Crystal	Space group	System	Theory	Net spin on the atom (in its Voronoi cell) [electrons]
monoclinic HfO2	P21/c	Lu on Hf's site next to Ti on Hf's site, charge +1, spin 1, about C1 symmetry, nucleus: Lu with 7 O at 2.14 to 2.30 Å, part of the defect, 3.88 Å from the atom with the most spin	DD-PBE0 on HSE06 geometries	-0.004